Hf3Ta3GeSi2 (space group P-62m) was studied in PET-OMat-S (machine-learned potential), where its lowest zone-center optical phonon frequency (negative if imaginary) equals 83.84 cm-1.

RbCs5As2 (space group #156) was studied in r2SCAN, where its lowest zone-center optical phonon frequency (negative if imaginary) equals 17.42 cm-1.

Within r²SCAN+D3(BJ), CH3N3O2Se (space group #2) (under 2 GPa) is found to have a lowest zone-center optical phonon frequency (negative if imaginary) of 52.58 cm-1.

Within PET-OMat-S (machine-learned potential), Au8Zn3 (space group #12) is found to have a lowest zone-center optical phonon frequency (negative if imaginary) of 34.70 cm-1.

C7H7ClO4 (space group #2) (under 2 GPa) was studied in r²SCAN+D3(BJ), where its lowest zone-center optical phonon frequency (negative if imaginary) equals 53.60 cm-1.

Mg6GaAl (space group #123) was studied in PET-OMAD-S (machine-learned potential), where its lowest zone-center optical phonon frequency (negative if imaginary) equals 98.39 cm-1.

Within PBEsol, Nb3Cr2Mo4 (space group #164) is found to have a lowest zone-center optical phonon frequency (negative if imaginary) of 130.9 cm-1.

Sc2FeSn4Ge2 (space group #139) was studied in PBEsol, where its lowest zone-center optical phonon frequency (negative if imaginary) equals 46.40 cm-1.